Relaxed structures from a DFT study of Cr on Mo's site beside an adatom of H in free-standing monolayer 2H-MoTe2

They can include metastable forms and reference structures, such as a clean host or a free molecule. Learned potentials proposed many of the starting structures, and made any amorphous part.

A slab (CrHMo35Te72, charge -1, net moment 2 μB), relaxed in HSE06:
109
Lattice="21.0747 0 0 -10.5374 18.2512 0 0 0 20" pbc="T T F"
Te -0.015 2.139 7.511
Te -1.775 5.128 7.544
Te 1.76 5.126 7.533
Te -8.63 17.155 7.454
Te -5.188 17.206 7.526
Te 3.517 2.021 7.56
Te 7.043 2.021 7.557
Te 10.544 2.023 7.581
Te 14.048 2.006 7.624
Te 5.269 5.08 7.564
Te 8.786 5.072 7.58
Te 12.298 5.064 7.595
Te 15.806 5.064 7.603
Te -3.523 8.123 7.587
Te -0.003 8.132 7.581
Te 3.515 8.132 7.574
Te 7.028 8.121 7.582
Te 10.535 8.116 7.591
Te 14.044 8.113 7.596
Te -5.266 11.145 7.584
Te -1.755 11.154 7.583
Te 1.755 11.161 7.581
Te 5.263 11.159 7.593
Te 8.774 11.17 7.621
Te 12.283 11.158 7.599
Te -7 14.16 7.585
Te -3.493 14.175 7.572
Te 0.005 14.185 7.582
Te 3.514 14.196 7.63
Te 7.01 14.208 7.63
Te 10.496 14.22 7.631
Te -1.734 17.222 7.571
Te 1.742 17.223 7.589
Te 5.227 17.213 7.605
Te 17.544 1.991 7.657
Te 8.844 17.321 7.911
Cr 0.448 0.163 9.2
Mo 5.286 3.039 9.332
Mo 1.774 3.127 9.314
Mo 3.506 6.103 9.349
Mo -6.925 18.194 9.31
Mo -3.487 18.239 9.348
Mo 8.782 3.036 9.359
Mo 12.278 3.036 9.383
Mo 15.785 3.058 9.404
Mo -1.791 3.173 9.363
Mo -3.508 6.109 9.378
Mo 0.001 6.099 9.354
Mo 7.022 6.088 9.359
Mo 10.537 6.086 9.373
Mo 14.048 6.09 9.382
Mo -5.271 9.133 9.379
Mo -1.763 9.135 9.371
Mo 1.757 9.139 9.366
Mo 5.269 9.127 9.371
Mo 8.777 9.121 9.381
Mo 12.287 9.129 9.381
Mo -7.013 12.145 9.379
Mo 3.5 12.146 9.388
Mo -3.51 12.161 9.371
Mo -0.001 12.164 9.374
Mo 6.991 12.163 9.402
Mo 10.547 12.177 9.401
Mo -8.751 15.18 9.364
Mo -5.233 15.206 9.353
Mo -1.75 15.195 9.366
Mo 1.728 15.206 9.389
Mo 5.258 15.209 9.432
Mo -0.007 18.245 9.372
Mo 3.466 18.206 9.405
Mo 8.723 15.107 9.486
Mo 6.815 18.218 9.493
Te 0.002 2.028 11.075
Te 3.503 2.011 11.075
Te 7.019 2.023 11.134
Te 1.758 5.082 11.145
Te 5.259 5.058 11.128
Te 8.772 5.064 11.145
Te 0.002 8.116 11.146
Te 3.508 8.108 11.149
Te -6.989 14.188 11.147
Te -8.709 17.233 11.116
Te -5.227 17.228 11.148
Te 10.52 2.025 11.16
Te 14.028 2.02 11.171
Te 17.564 2.078 11.182
Te -1.747 5.123 11.186
Te 12.288 5.069 11.163
Te 15.806 5.09 11.173
Te -3.514 8.125 11.166
Te 7.018 8.1 11.158
Te 10.534 8.106 11.165
Te 14.047 8.115 11.165
Te 1.741 11.143 11.17
Te 5.246 11.126 11.18
Te 8.777 11.146 11.17
Te 12.303 11.147 11.176
Te -5.259 11.151 11.17
Te -1.758 11.152 11.161
Te 6.961 14.129 11.247
Te -3.504 14.189 11.154
Te -0.017 14.182 11.17
Te 3.475 14.171 11.177
Te 10.581 14.194 11.202
Te -1.76 17.228 11.151
Te 1.702 17.223 11.186
Te 5.128 17.201 11.279
Te 8.662 17.209 11.263
H 7.721 16.62 12.546

A slab (CrHMo35Te72, charge -2, net moment 3 μB), relaxed in HSE06:
109
Lattice="21.0747 0 0 -10.5374 18.2512 0 0 0 20" pbc="T T F"
Te -0.004 2.203 7.448
Te -8.632 17.148 7.448
Te 3.51 2.027 7.537
Te 7.042 2.02 7.539
Te -1.773 5.147 7.519
Te 5.27 5.089 7.539
Te 1.766 5.16 7.499
Te 3.513 8.144 7.549
Te -6.967 14.143 7.519
Te -5.186 17.202 7.499
Te -1.728 17.222 7.549
Te 10.549 2.023 7.562
Te 14.06 2 7.609
Te 17.566 1.971 7.649
Te 8.788 5.074 7.561
Te 12.302 5.063 7.578
Te 15.812 5.058 7.583
Te -3.52 8.126 7.565
Te -0.003 8.146 7.555
Te 7.026 8.125 7.562
Te 10.535 8.123 7.578
Te 14.048 8.111 7.575
Te -5.26 11.14 7.565
Te -1.752 11.156 7.559
Te 1.75 11.166 7.561
Te 5.251 11.155 7.576
Te 8.761 11.177 7.609
Te 12.286 11.165 7.584
Te -3.485 14.176 7.555
Te 0.007 14.185 7.561
Te 3.507 14.192 7.618
Te 6.976 14.188 7.592
Te 10.49 14.228 7.649
Te 1.749 17.222 7.576
Te 5.238 17.199 7.592
Te 8.899 17.306 7.961
Cr 0.497 0.288 9.161
Mo 5.282 3.049 9.303
Mo 8.786 3.036 9.336
Mo -1.77 3.194 9.334
Mo 1.772 3.172 9.281
Mo 0.005 6.119 9.327
Mo 3.508 6.121 9.324
Mo 7.022 6.091 9.336
Mo -1.761 9.141 9.349
Mo 1.755 9.146 9.345
Mo -3.502 12.156 9.349
Mo -8.657 15.123 9.334
Mo -5.236 15.196 9.327
Mo -1.739 15.198 9.345
Mo -6.905 18.201 9.281
Mo -3.482 18.23 9.324
Mo 12.285 3.033 9.364
Mo 15.798 3.054 9.384
Mo -3.507 6.114 9.356
Mo 10.54 6.086 9.352
Mo 14.055 6.087 9.361
Mo -5.267 9.127 9.358
Mo 5.263 9.125 9.352
Mo 8.769 9.123 9.364
Mo 12.298 9.129 9.361
Mo 3.489 12.141 9.373
Mo -6.996 12.157 9.356
Mo -0.003 12.166 9.355
Mo 6.961 12.161 9.391
Mo 10.543 12.155 9.385
Mo 1.721 15.203 9.373
Mo 5.246 15.196 9.424
Mo -0.004 18.247 9.352
Mo 3.475 18.2 9.391
Mo 8.627 15.057 9.484
Mo 6.816 18.195 9.484
Te 3.494 2.017 11.036
Te 7.012 2.022 11.102
Te 10.522 2.026 11.138
Te 0.02 2.078 11.06
Te 1.763 5.107 11.122
Te 5.257 5.062 11.102
Te 8.772 5.065 11.121
Te 12.293 5.069 11.14
Te -3.51 8.127 11.145
Te 0.002 8.125 11.125
Te 3.504 8.113 11.13
Te 7.016 8.1 11.138
Te 10.536 8.112 11.14
Te 14.051 8.113 11.145
Te -5.254 11.148 11.145
Te -1.757 11.153 11.143
Te -3.5 14.191 11.125
Te -8.728 17.231 11.06
Te -5.233 17.225 11.122
Te -1.759 17.23 11.13
Te 14.04 2.018 11.151
Te 17.591 2.071 11.151
Te -1.741 5.135 11.161
Te 15.814 5.086 11.151
Te 1.733 11.143 11.154
Te 5.23 11.115 11.167
Te 8.767 11.15 11.151
Te 12.311 11.152 11.151
Te -6.961 14.177 11.16
Te -0.021 14.181 11.154
Te 3.46 14.166 11.164
Te 10.589 14.199 11.152
Te 1.704 17.224 11.167
Te 8.676 17.177 11.231
Te 6.917 14.101 11.273
Te 5.132 17.192 11.272
H 7.749 16.643 12.552

A slab (CrHMo35Te72, charge +1), relaxed in rev-vdW-DF2:
109
Lattice="21.2289 0 0 -10.6145 18.3848 0 0 0 20" pbc="T T F"
Te 3.545 2.052 8.15
Te -5.314 17.367 8.146
Te 0.001 1.986 8.246
Te 7.078 2.045 8.154
Te 10.618 2.047 8.161
Te 14.156 2.04 8.191
Te 17.686 2.032 8.241
Te -1.763 5.094 8.171
Te 1.769 5.097 8.157
Te 5.309 5.11 8.152
Te 8.845 5.108 8.152
Te 12.383 5.103 8.165
Te 15.922 5.103 8.179
Te -3.538 8.162 8.164
Te 0.003 8.163 8.159
Te 3.541 8.167 8.153
Te 7.077 8.17 8.151
Te 10.612 8.17 8.153
Te 14.151 8.169 8.154
Te -5.31 11.235 8.154
Te -1.768 11.233 8.153
Te 1.772 11.233 8.154
Te 5.314 11.236 8.164
Te 8.84 11.236 8.166
Te 12.382 11.235 8.158
Te -7.086 14.308 8.155
Te -3.542 14.303 8.158
Te 0.005 14.302 8.162
Te 3.547 14.3 8.18
Te 7.081 14.308 8.184
Te 10.609 14.293 8.164
Te -8.894 17.395 8.235
Te -1.77 17.367 8.154
Te 1.775 17.368 8.178
Te 5.325 17.367 8.241
Te 8.884 17.398 8.302
Cr 0.024 0.01 10.012
Mo 3.564 0.023 9.972
Mo 7.07 -0.002 9.963
Mo 10.605 0.006 9.974
Mo 14.136 0.005 10.015
Mo -1.767 3.082 10.015
Mo 1.797 3.069 9.984
Mo 5.31 3.068 9.965
Mo 8.845 3.067 9.966
Mo 12.379 3.064 9.986
Mo 15.904 3.08 10.015
Mo -3.53 6.124 9.984
Mo 0.008 6.121 9.975
Mo 3.537 6.125 9.966
Mo 7.077 6.13 9.963
Mo 10.61 6.129 9.967
Mo 14.147 6.136 9.976
Mo -1.767 9.192 9.967
Mo 1.774 9.19 9.965
Mo 5.311 9.187 9.967
Mo 8.843 9.187 9.967
Mo 12.383 9.19 9.965
Mo 15.917 9.191 9.967
Mo 3.538 12.244 9.975
Mo -7.077 12.263 9.967
Mo -3.539 12.254 9.963
Mo 0.002 12.253 9.966
Mo 7.076 12.26 9.986
Mo 10.616 12.251 9.975
Mo -5.318 15.331 9.966
Mo -1.769 15.326 9.966
Mo 1.768 15.32 9.983
Mo 5.311 15.3 10.015
Mo 8.859 15.276 10.013
Mo 12.375 15.298 9.983
Mo 17.676 0.009 10.11
Te -8.844 17.386 11.744
Te 0.032 2.003 11.764
Te 7.077 2.044 11.774
Te 10.599 2.048 11.788
Te 3.563 2.052 11.796
Te 14.125 2.058 11.822
Te 17.687 2.187 11.846
Te -1.748 5.14 11.811
Te 1.78 5.111 11.791
Te 5.312 5.111 11.776
Te 8.841 5.109 11.778
Te 12.372 5.118 11.786
Te 15.907 5.148 11.804
Te -3.537 8.182 11.781
Te 0.006 8.175 11.777
Te 3.541 8.167 11.777
Te 7.077 8.166 11.78
Te 10.613 8.17 11.778
Te 14.148 8.181 11.783
Te -5.307 11.237 11.776
Te -1.771 11.235 11.777
Te 1.763 11.224 11.781
Te 5.306 11.22 11.785
Te 8.848 11.22 11.785
Te 12.391 11.227 11.779
Te -7.069 14.3 11.788
Te -3.543 14.3 11.77
Te -0.012 14.293 11.782
Te 3.513 14.263 11.801
Te 7.082 14.274 11.828
Te 10.64 14.258 11.816
Te 5.174 17.282 11.849
Te 9.029 17.325 11.774
Te -5.303 17.364 11.786
Te -1.782 17.364 11.779
Te 1.725 17.358 11.803
H 7.065 18.337 11.854

A slab (CrHMo35Te72, net moment 1 μB), relaxed in rev-vdW-DF2:
109
Lattice="21.2289 0 0 -10.6145 18.3848 0 0 0 20" pbc="T T F"
Te 3.55 2.05 7.531
Te 7.088 2.042 7.54
Te 0.005 2.056 7.541
Te 1.772 5.129 7.525
Te 5.313 5.117 7.541
Te -8.832 17.361 7.541
Te -5.286 17.355 7.525
Te 10.624 2.044 7.555
Te 14.158 2.044 7.576
Te 17.68 2.016 7.592
Te -1.775 5.097 7.566
Te 8.852 5.111 7.554
Te 12.389 5.108 7.565
Te 15.924 5.098 7.579
Te -3.541 8.168 7.566
Te -0.003 8.173 7.558
Te 3.541 8.18 7.55
Te 7.082 8.179 7.555
Te 10.618 8.175 7.564
Te 14.154 8.171 7.57
Te -5.311 11.235 7.565
Te -1.769 11.235 7.56
Te 1.773 11.241 7.559
Te 5.312 11.243 7.563
Te 8.849 11.24 7.576
Te 12.377 11.241 7.579
Te -7.087 14.299 7.566
Te -3.538 14.296 7.557
Te 0.008 14.3 7.559
Te 3.552 14.307 7.577
Te 7.092 14.317 7.603
Te 10.586 14.303 7.591
Te -1.76 17.361 7.55
Te 1.779 17.363 7.563
Te 5.33 17.369 7.603
Te 8.907 17.399 7.718
Cr 0.136 0.078 9.254
Mo 1.786 3.1 9.334
Mo 5.318 3.07 9.343
Mo -7.037 18.381 9.334
Mo 10.616 0.001 9.366
Mo 14.143 0.003 9.386
Mo 8.849 3.063 9.358
Mo 12.382 3.067 9.376
Mo 15.923 3.058 9.398
Mo 19.433 3.058 9.382
Mo -3.534 6.129 9.38
Mo 0.011 6.122 9.361
Mo 3.536 6.131 9.352
Mo 7.077 6.132 9.358
Mo 10.617 6.13 9.371
Mo 14.152 6.129 9.38
Mo -5.305 9.194 9.378
Mo -1.77 9.192 9.37
Mo 1.771 9.195 9.363
Mo 5.309 9.193 9.365
Mo 8.847 9.19 9.376
Mo 12.384 9.192 9.38
Mo 7.074 12.247 9.385
Mo -7.073 12.259 9.38
Mo -3.539 12.255 9.37
Mo 0.002 12.258 9.369
Mo 3.54 12.256 9.377
Mo 10.611 12.261 9.397
Mo -5.307 15.333 9.36
Mo -1.766 15.321 9.363
Mo 1.77 15.322 9.377
Mo 5.309 15.322 9.407
Mo 12.364 15.301 9.382
Mo -3.537 18.382 9.352
Mo 17.66 0.017 9.457
Mo 8.845 15.285 9.456
Te 0.024 1.994 11.101
Te 3.544 2.046 11.141
Te -8.876 17.409 11.102
Te 7.074 2.043 11.161
Te 10.607 2.043 11.177
Te 14.139 2.047 11.198
Te 17.691 2.072 11.234
Te -1.754 5.107 11.183
Te 1.777 5.104 11.172
Te 5.306 5.104 11.161
Te 8.841 5.104 11.17
Te 12.379 5.109 11.186
Te 15.922 5.116 11.193
Te -3.533 8.173 11.188
Te 0.005 8.167 11.171
Te 3.538 8.165 11.169
Te 7.073 8.165 11.177
Te 10.614 8.167 11.186
Te 14.155 8.173 11.189
Te -5.303 11.239 11.188
Te -1.768 11.236 11.179
Te 1.766 11.231 11.18
Te 5.299 11.221 11.187
Te 8.843 11.222 11.197
Te 12.391 11.231 11.193
Te -7.069 14.312 11.182
Te -3.54 14.305 11.171
Te -0.005 14.299 11.18
Te 3.525 14.291 11.196
Te 7.052 14.258 11.22
Te 10.64 14.284 11.234
Te -5.305 17.372 11.172
Te -1.774 17.366 11.169
Te 1.753 17.363 11.187
Te 5.259 17.363 11.22
Te 8.792 17.332 11.329
H 7.655 16.675 12.475

A slab (CrHMo35Te72, charge -1, net moment 2 μB), relaxed in rev-vdW-DF2:
109
Lattice="21.2289 0 0 -10.6145 18.3848 0 0 0 20" pbc="T T F"
Te 1.763 5.125 7.543
Te -8.723 17.312 7.463
Te -5.234 17.337 7.527
Te 3.539 2.029 7.571
Te 7.09 2.039 7.558
Te 10.62 2.043 7.582
Te 14.146 2.038 7.622
Te 17.648 2.028 7.616
Te -0.028 2.06 7.588
Te -1.788 5.113 7.584
Te 5.304 5.115 7.567
Te 8.847 5.115 7.585
Te 12.384 5.112 7.592
Te 15.918 5.108 7.615
Te -3.542 8.175 7.59
Te -0.003 8.17 7.592
Te 3.54 8.18 7.583
Te 7.079 8.185 7.583
Te 10.614 8.184 7.594
Te 14.15 8.181 7.604
Te -5.302 11.233 7.589
Te -1.761 11.231 7.59
Te 1.778 11.24 7.585
Te 5.312 11.25 7.593
Te 8.848 11.261 7.622
Te 12.377 11.251 7.599
Te -7.065 14.287 7.603
Te -3.515 14.282 7.572
Te 0.017 14.291 7.584
Te 3.56 14.313 7.628
Te 7.092 14.336 7.631
Te 10.583 14.33 7.619
Te -1.743 17.351 7.575
Te 1.771 17.356 7.584
Te 5.311 17.374 7.624
Te 8.936 17.469 7.874
Cr 0.409 0.045 9.252
Mo -6.991 18.317 9.34
Mo 1.77 3.112 9.354
Mo 5.324 3.062 9.36
Mo 8.843 3.06 9.382
Mo 12.365 3.074 9.406
Mo 15.908 3.072 9.432
Mo 19.358 3.102 9.407
Mo 0.007 6.115 9.388
Mo 3.523 6.126 9.378
Mo 7.068 6.138 9.384
Mo 10.615 6.137 9.398
Mo 14.14 6.138 9.409
Mo -3.531 6.152 9.41
Mo -5.299 9.202 9.406
Mo -1.774 9.193 9.399
Mo 1.771 9.2 9.392
Mo 5.31 9.198 9.395
Mo 8.843 9.195 9.405
Mo 12.377 9.208 9.407
Mo -7.066 12.241 9.406
Mo 3.538 12.247 9.409
Mo -3.531 12.255 9.396
Mo 0.01 12.254 9.398
Mo 7.057 12.269 9.42
Mo 10.633 12.283 9.425
Mo -8.846 15.332 9.393
Mo -5.263 15.329 9.377
Mo -1.757 15.307 9.388
Mo 1.757 15.327 9.408
Mo 5.322 15.342 9.448
Mo -3.517 18.377 9.371
Mo 0.005 18.381 9.392
Mo 3.504 18.358 9.421
Mo 17.549 0.061 9.508
Mo 8.833 15.264 9.497
Te -0.012 1.971 11.096
Te 3.535 2.018 11.13
Te 7.071 2.039 11.183
Te 10.597 2.042 11.203
Te 14.123 2.044 11.217
Te -1.762 5.118 11.22
Te 1.768 5.091 11.203
Te 5.297 5.094 11.179
Te 8.834 5.106 11.19
Te 12.373 5.114 11.215
Te 15.915 5.132 11.218
Te -3.534 8.182 11.221
Te 0.004 8.162 11.194
Te 3.536 8.16 11.193
Te 7.07 8.167 11.205
Te 10.611 8.175 11.213
Te 14.151 8.184 11.211
Te -5.295 11.241 11.217
Te -1.762 11.234 11.205
Te 1.767 11.227 11.214
Te 5.298 11.222 11.221
Te 8.847 11.24 11.213
Te 12.394 11.241 11.226
Te -7.052 14.313 11.182
Te -3.524 14.297 11.201
Te -0.003 14.291 11.211
Te 3.524 14.293 11.217
Te -8.789 17.387 11.174
Te -5.266 17.358 11.198
Te -1.766 17.358 11.191
Te 1.735 17.357 11.228
Te 17.66 2.103 11.283
Te 7.048 14.266 11.271
Te 10.657 14.313 11.256
Te 5.217 17.365 11.288
Te 8.767 17.376 11.306
H 7.728 16.727 12.537

A slab (CrHMo35Te72, charge -2, net moment 3 μB), relaxed in rev-vdW-DF2:
109
Lattice="21.2289 0 0 -10.6145 18.3848 0 0 0 20" pbc="T T F"
Te 3.517 2.03 7.535
Te 7.08 2.03 7.526
Te 10.623 2.037 7.55
Te -0.023 2.178 7.462
Te 5.298 5.117 7.526
Te -1.79 5.15 7.544
Te 1.77 5.181 7.486
Te -0.005 8.199 7.548
Te 3.539 8.2 7.543
Te 7.075 8.181 7.55
Te 1.775 11.253 7.55
Te -7.049 14.259 7.544
Te -3.516 14.281 7.548
Te 0.019 14.295 7.55
Te -8.74 17.276 7.462
Te -5.243 17.327 7.486
Te -1.743 17.349 7.543
Te 14.161 2.025 7.597
Te 17.676 2.013 7.593
Te 8.845 5.107 7.551
Te 12.388 5.102 7.562
Te 15.924 5.1 7.579
Te -3.542 8.185 7.555
Te 10.613 8.177 7.562
Te 14.153 8.172 7.572
Te -5.297 11.225 7.555
Te -1.759 11.241 7.554
Te 5.303 11.248 7.556
Te 12.379 11.241 7.579
Te 8.835 11.251 7.597
Te 3.568 14.316 7.61
Te 7.087 14.319 7.591
Te 10.582 14.301 7.593
Te 1.778 17.354 7.556
Te 5.329 17.363 7.591
Te 9.006 17.456 7.926
Cr 0.484 0.279 9.181
Mo 5.31 3.066 9.314
Mo 8.84 3.051 9.345
Mo 1.754 3.182 9.295
Mo 7.062 6.13 9.344
Mo 0.012 6.153 9.342
Mo 3.526 6.152 9.334
Mo -5.28 15.319 9.342
Mo -6.982 18.313 9.295
Mo -3.524 18.362 9.334
Mo 12.37 3.063 9.372
Mo 15.927 3.071 9.397
Mo 19.391 3.137 9.356
Mo 10.614 6.128 9.363
Mo 14.148 6.128 9.375
Mo -3.536 6.164 9.373
Mo -5.297 9.198 9.373
Mo -1.773 9.206 9.363
Mo 1.767 9.215 9.355
Mo 5.305 9.202 9.359
Mo 8.837 9.181 9.372
Mo 12.381 9.189 9.375
Mo -7.044 12.241 9.373
Mo -3.528 12.246 9.363
Mo 3.535 12.239 9.378
Mo 0.009 12.262 9.365
Mo 7.027 12.261 9.392
Mo 10.623 12.258 9.397
Mo 12.413 15.225 9.356
Mo -1.75 15.308 9.355
Mo 1.752 15.327 9.378
Mo 5.339 15.339 9.425
Mo 3.517 18.341 9.392
Mo 0.007 18.378 9.359
Mo 17.548 0.038 9.483
Mo 8.807 15.179 9.483
Te 3.504 2.023 11.065
Te 7.054 2.033 11.135
Te 0.006 2.059 11.083
Te 5.287 5.092 11.135
Te 8.829 5.097 11.149
Te -8.829 17.36 11.084
Te 10.597 2.038 11.166
Te 14.139 2.036 11.177
Te 17.696 2.101 11.23
Te -1.756 5.145 11.172
Te 1.771 5.131 11.162
Te 12.376 5.105 11.177
Te 15.923 5.126 11.184
Te -3.531 8.188 11.186
Te 0.004 8.182 11.158
Te 3.532 8.172 11.155
Te 7.063 8.158 11.166
Te 10.609 8.165 11.177
Te 14.155 8.173 11.176
Te -5.289 11.233 11.186
Te -1.761 11.24 11.173
Te 1.762 11.234 11.182
Te 5.286 11.212 11.195
Te 8.833 11.227 11.177
Te 12.401 11.227 11.184
Te -7.037 14.292 11.172
Te -3.527 14.297 11.158
Te -0.004 14.294 11.182
Te 3.527 14.293 11.179
Te 10.668 14.275 11.229
Te 8.797 17.336 11.239
Te -5.285 17.353 11.162
Te -1.771 17.358 11.155
Te 1.738 17.356 11.195
Te 7.032 14.235 11.27
Te 5.229 17.357 11.27
H 7.799 16.76 12.538
